DFT results

PET-MAD-S 1.6 (machine-learned potential) predicts that ordered AlAs0.8Sb0.2 (R3m) (remark: without LO-TO splitting) has a highest-frequency Γ mode without LO–TO splitting of 384 cm-1.

hybrid DFT (HSE06) predicts that BaAgAuF6 (C2) (remark: doubtful: this method may have relaxed the cell to another structure than the given one; without LO-TO splitting) has a highest-frequency Γ mode without LO–TO splitting of 628 cm-1.

DFT (LDA) gives SnSeTe (P-3m1) (+1.5% biaxial strain in the (0001) plane) (remark: doubtful: it relaxed to a cell whose proportions differ from the given one's by over 8%; without LO-TO splitting) a highest-frequency Γ mode without LO–TO splitting of 187 cm-1.

DFT (r2SCAN) gives ordered Cd0.375Zn0.625S (P3m1) (remark: without LO-TO splitting) a highest-frequency Γ mode without LO–TO splitting of 344 cm-1.

hybrid DFT (HSE06) gives the magnesium copper germanide Mg3Cu3Ge (R-3m) (remark: without LO-TO splitting) a highest-frequency Γ mode without LO–TO splitting of 329 cm-1.

PET-OMAD-S (machine-learned potential) predicts that Pd2AuZn3 (P4/mmm) (+1.5% biaxial strain in the (001) plane, other dimensions held) (remark: without LO-TO splitting) has a highest-frequency Γ mode without LO–TO splitting of 189 cm-1.

DFT (r2SCAN) gives SnMgLi2Se3S (P1) (remark: without LO-TO splitting) a highest-frequency Γ mode without LO–TO splitting of 362 cm-1.

PET-OMAD-S (machine-learned potential) predicts that In2PBi (I-42d) (remark: without LO-TO splitting) has a highest-frequency Γ mode without LO–TO splitting of 300 cm-1.

PET-OMat-S (machine-learned potential) predicts that La2Ag2SiZn (P3m1) (remark: without LO-TO splitting) has a highest-frequency Γ mode without LO–TO splitting of 243 cm-1.

rVV10 gives Ti3S3Se2Te (R3) (at 0.5 GPa) (remark: without LO-TO splitting) a highest-frequency Γ mode without LO–TO splitting of 341 cm-1.

hybrid DFT (HSE06) gives HfBa2S2Se2 (I4/mmm) (-1.2% biaxial strain in the (001) plane) (remark: without LO-TO splitting) a highest-frequency Γ mode without LO–TO splitting of 372 cm-1.

PET-OMat-S (machine-learned potential) gives the lanthanum ruthenium germanide La2RuGe (Amm2) (remark: without LO-TO splitting) a highest-frequency Γ mode without LO–TO splitting of 180 cm-1.